HISS run on F on O's site in amorphous In-Ga-Zn oxide (In:Ga:Zn = 3:1:2), at an O site originally bonded to Ga at 1.90 Å, In at 2.04 Å, In at 2.20 Å (remark: a learned potential made the glass; not checked against measurements; one site in one model) finished: energy of the oxygen vacancy filling reaction with half a molecule of F2 (defect charge 0 unfilled and +1 filled, Fermi level at the conduction band minimum, negative if favoured) = -4.47 eV, energy of the oxygen vacancy filling reaction with half a molecule of F2 (defect charge +2 unfilled and +1 filled, Fermi level at the conduction band minimum, negative if favoured) = -4.69 eV
r2SCAN+rVV10 run on pristine C54-TiSi2(001), MoF6 adsorbed, lateral cell area: 1.57 nm² (remark: a lower, reacted state exists; includes a rearrangement of the surface; the adsorbed molecule has a nearly broken bond; the slab has a lower form) finished: shortest distance from the molecule's Mo to the surface's Si = 2.42 angstrom, shortest distance from the molecule's F to the surface's Si = 1.73 angstrom, shortest distance from the molecule's F to the surface's Ti = 1.97 angstrom, maximum Mo-F bond elongation upon adsorption = 21 %, net QTAIM (Bader) charge of the adsorbed species = -2.42 e